{"compound": "Ag2CdSnSTe3", "space_group": "No. 8", "method": "r2SCAN", "formation energy [eV/atom]": -0.30}
{"compound": "TaRuP", "space_group": "No. 216", "method": "r2SCAN+rVV10", "formation energy [eV/atom]": -0.59}
{"compound": "ZnCdOS", "space_group": "No. 9", "method": "vdW-DF2", "formation energy [eV/atom]": -1.17}
{"compound": "Zn3SnTe4", "space_group": "No. 121", "method": "LDA", "formation energy [eV/atom]": -0.21}
{"compound": "Ti4NbWAl6", "space_group": "No. 12", "method": "MS-PBEl", "formation energy [eV/atom]": -0.34}
{"compound": "In4Ga3P3As4", "space_group": "No. 160", "method": "PBEsol", "formation energy [eV/atom]": -0.23}
{"compound": "CuCoP", "space_group": "No. 216", "method": "rev-vdW-DF2", "formation energy [eV/atom]": -0.21}
{"compound": "TiCuIn", "space_group": "No. 194", "method": "HSE06", "formation energy [eV/atom]": -0.12}
{"compound": "In3GaAsN2Sb", "space_group": "Cm", "method": "PBEsol", "formation energy [eV/atom]": 0.04}
{"compound": "Pb2SSe", "space_group": "No. 166", "method": "PET-OMAD-S (machine-learned potential)", "formation energy [eV/atom]": -0.54}
{"compound": "CeHCl2", "space_group": "No. 194", "method": "HSE06+D3(BJ)", "formation energy [eV/atom]": -2.14}
{"compound": "Mo2Ru2CN", "space_group": "No. 44", "method": "r2SCAN+SOC", "remark": "doubtful: it includes the strain energy of another functional's geometry", "formation energy [eV/atom]": 0.10}
{"compound": "Pb2SiGe2", "space_group": "No. 8", "method": "BEEF-vdW", "formation energy [eV/atom]": 0.29}
{"compound": "MgScAu2Si2", "space_group": "No. 187", "method": "HSE06", "remark": "doubtful: it includes the strain energy of another functional's geometry", "formation energy [eV/atom]": -0.61}
{"compound": "NaNO2", "space_group": "Amm2", "method": "HSE06", "formation energy [eV/atom]": -0.80, "experimental value": "NaNO2 (rhombic, Imm2): formation enthalpy -359 kJ/mol, or -0.93 eV/atom (298 K)"}
{"compound": "NaBaAgVSe4", "space_group": "I-4", "method": "r2SCAN", "formation energy [eV/atom]": -1.16}